Simulation summary

Q: What does GGA-PBEsol give for the (010) surface of Sb4AsPS4 (space group Cm) (3.9 Å film)?
A: The VBM depth below vacuum is 5.34 eV.

Q: What does GGA-PBEsol give for Ca1 Li4 Mg1 Si2(11-20) (space group R3m) (slab thickness = 9.0 Å)?
A: The VBM depth below vacuum is 3.45 eV.

Q: What does HSE03 give for a freestanding sheet of Hf1 S1 Se1 (space group P-3m1) (1 monolayer) (remark: doubtful)?
A: The VBM depth below vacuum is 6.11 eV.

Q: What does rev-vdW-DF2 give for a sheet of PAsO4 (space group Pnma) (2 layers)?
A: The VBM depth below vacuum is 8.90 eV.

Q: What does GGA-PBE give for Ca1 Cu1 P1(11-20) (space group P63/mmc) (slab thickness = 4.0 Å)?
A: The VBM depth below vacuum is 3.84 eV.

Q: What does optB88-vdW give for Ga2 N1 P1(11-20) (space group R3m) (slab thickness = 5.3 Å)?
A: The VBM depth below vacuum is 5.43 eV.

Q: What does GGA-PBEsol give for the (100) surface of RbCuTe (space group P4/nmm) (11.8 Å film)?
A: The VBM depth below vacuum is 2.89 eV.

Q: What does PBE+D3(BJ) give for the (001) surface of stishovite (silicon dioxide) (slab thickness = 8.1 Å)?
A: The VBM depth below vacuum is 6.83 eV.
Experiment gives SiO2 (amorphous) an ionisation energy of 9.4 eV.